{"formula": "amorphous SiO2 surface with an OH density of 4.1 nm⁻²", "case": "reaction C6H15Si* + H2 → C6H16Si + H* at a full inhibitor layer of butyl(dimethylamino)dimethylsilane (bound by SiMe2(nBu)(NMe2) + H* → SiC6H15* + C2H7N; 2.1 per nm²), 1.45 nm² cell", "xc": "HSE06-D3(BJ)//r2SCAN+rVV10", "remark": "r2SCAN+rVV10 missed its lab check on layers' densities and losses; one patch of a glass that a learned potential made; the slab has a lower form", "activation energy from the adsorbed state [eV]": 2.53, "transition-state energy relative to the separated reactants [eV]": 2.49, "energy change of reaction from isolated reactants to adsorbed products [eV]": 1.06, "reaction energy including product desorption, relative to the separated reactants [eV]": 1.72, "E_des of the gaseous product [eV]": 0.66}
{"formula": "amorphous HfO2 surface with an OH density of 6.7 nm⁻²", "case": "reaction Ge2H6 → Ge2H5* + H* (with the H going to the surface's O), 1.19 nm² cell", "xc": "HSE06-D3(BJ)//r2SCAN+rVV10", "remark": "r2SCAN+rVV10 missed its lab check on barriers; one patch of a glass that a learned potential made; other bonds change too", "activation energy from the adsorbed state [eV]": 0.66, "transition-state energy relative to the separated reactants [eV]": -0.16}
{"formula": "bare TiN(100) surface", "case": "reaction C4H7O2* → C4H7O* + O* at a full inhibitor layer of butanoic acid (bound by nPrCOOH → C4H7O2* + ½ H2; 5.6 per nm²), 1.78 nm² cell", "xc": "rev-vdW-DF2//r2SCAN+rVV10", "remark": "r2SCAN+rVV10 missed its lab check on layers' densities and losses", "activation barrier [eV]": 2.39}
{"formula": "model native oxide of W: a-WO3, 4.1 OH nm⁻²", "case": "reaction Mo(MeCp)(CO)2(NO) → Mo(CO)2(NO)* + MeCp* (Mo(MeCp)(CO)2(NO) = dicarbonyl(methylcyclopentadienyl)(nitrosyl)molybdenum), 1.46 nm² cell", "xc": "HSE06-D3(BJ)//r2SCAN+rVV10", "remark": "r2SCAN+rVV10 missed its lab check on barriers; from a constrained structure, not a true saddle; one patch of a glass that a learned potential made", "activation energy from the adsorbed state [eV]": 1.27, "transition-state energy relative to the separated reactants [eV]": 0.51}
{"formula": "bare Co(0001)", "case": "reaction Hf(NEtMe)4 → C12H31HfN4* + H* (by C-H scission; Hf(NEtMe)4 = tetrakis(ethylmethylamido)hafnium), 1.47 nm² cell", "xc": "r2SCAN+rVV10", "remark": "this method missed its lab check on barriers", "activation energy from the adsorbed state [eV]": 0.67, "transition-state energy relative to the separated reactants [eV]": -1.93}
{"formula": "amorphous Al2O3 at 7.2 OH·nm⁻² bearing the O-Ru(EtCp)* species left when Ru(EtCp)(dmpd) reacts with O-H* and loses its dmpd ligand as Hdmpd", "case": "reaction Ru(EtCp)* + H2 → RuH(EtCp)* + H* (with that H on an atom that held the fragment), 1.11 nm² cell", "xc": "HSE06-D3(BJ)//r2SCAN+rVV10", "remark": "not checked against measurements; a bond of the adsorbed molecule is much longer than in the gas; one patch of a glass that a learned potential made; the slab has a lower form", "activation energy from the adsorbed state [eV]": 0.87}
{"formula": "clean Cu(111)", "case": "reaction MoO2(acac)2 → C10H13MoO6* + H* (by C-H scission; MoO2(acac)2 = bis(acetylacetonato)dioxomolybdenum), 1.48 nm² cell", "xc": "RPBE//r2SCAN+rVV10", "remark": "r2SCAN+rVV10 missed its lab check on barriers; from a constrained structure, not a true saddle", "activation energy from the adsorbed state [eV]": 1.51, "transition-state energy relative to the separated reactants [eV]": 2.34}
{"formula": "amorphous Si3N4 with 4.3 NH2 and 4.3 NH per nm²", "case": "reaction Ir(MeCp)(chd) → Ir(MeCp)* + chd (Ir(MeCp)(chd) = (1,3-cyclohexadiene)(methylcyclopentadienyl)iridium), 1.16 nm² cell", "xc": "r2SCAN+rVV10", "remark": "this method missed its lab check on barriers; a higher saddle may lie on the way; a lower path may exist; its edge-sharing tetrahedra may be unusually reactive; one patch of a glass that a learned potential made; the saddle covers only part of the step; the slab has a lower form", "activation energy from the adsorbed state [eV]": 3.19, "transition-state energy relative to the separated reactants [eV]": 2.25}
{"formula": "wurtzite CoO(0001) with 5.7 bridging OH per nm² (a model of native cobalt oxide)", "case": "reaction C3H9Si* + H2O → C3H10OSi + H* at a full inhibitor layer of (dimethylamino)trimethylsilane (bound by SiMe3(NMe2) + H* → SiC3H9* + C2H7N; 2.8 per nm²), 1.40 nm² cell", "xc": "rev-vdW-DF2//r2SCAN+rVV10", "remark": "r2SCAN+rVV10 missed its lab check on layers' densities and losses; a higher saddle may lie on the way; a lower path may exist; includes a rearrangement of the surface; the saddle covers only part of the step; this method nearly closes the oxide's gap", "activation energy from the adsorbed state [eV]": 1.21}
{"formula": "clean Ru(0001)", "case": "reaction C6H15O3Si* → C6H14O3Si + H* at a full inhibitor layer of trimethoxy(propyl)silane (bound by Si(nPr)(OMe)3 → SiC6H15O3* + ½ H2; 1.9 per nm²), 1.57 nm² cell", "xc": "optB88-vdW//r2SCAN+rVV10", "remark": "r2SCAN+rVV10 missed its lab check on layers' densities and losses", "activation barrier [eV]": 0.75, "heat of reaction at the DFT energy level (ΔE), to adsorbed products [eV]": 0.03, "energy of reaction to the separated products [eV]": 1.92, "E_des of the gaseous product [eV]": 1.89}
{"formula": "bare W(110)", "case": "reaction Ta(NtBu)(NMe2)3 → C10H26N4Ta* + H* (by C-H scission; Ta(NtBu)(NMe2)3 = (tert-butylimido)tris(dimethylamido)tantalum) at a full inhibitor layer of aniline (bound by aniline → C6H6N* + ½ H2; 2.7 per nm²), less one molecule per cell,, 1.48 nm² cell", "xc": "r2SCAN+rVV10", "remark": "not checked against measurements; its electronic state is in doubt", "activation energy from the adsorbed state [eV]": 0.72}
{"formula": "amorphous MoO3 with 4.1 OH per nm² (a model of molybdenum's native oxide), carrying the product of Mo(cht)(CO)3 → Mo(cht)(CO)2* + CO", "case": "reaction Mo(cht)(CO)2* + H2 → MoH(cht)(CO)2* + H* (with that H on an atom that held the fragment), 1.46 nm² cell", "xc": "r2SCAN+rVV10", "remark": "not checked against measurements; a higher saddle may lie on the way; a lower path may exist; a spin crossing wasn't calculated; one patch of a glass that a learned potential made; the adsorbed and transition states count from slightly different forms of the surface; the precursor's own reaction is doubtful; the reference surface relaxed to a lower form; the surface rearranged as it relaxed", "activation energy from the adsorbed state [eV]": 1.93}
{"formula": "Si(110), with one H on each top Si atom", "case": "reaction Si-H* + MoCl5 → Si-MoCl4* + HCl, 1.25 nm² cell", "xc": "rev-vdW-DF2//r2SCAN+rVV10", "remark": "r2SCAN+rVV10 missed its lab check on barriers; a spin crossing wasn't calculated", "activation energy from the adsorbed state [eV]": 1.26, "transition-state energy relative to the separated reactants [eV]": 0.79}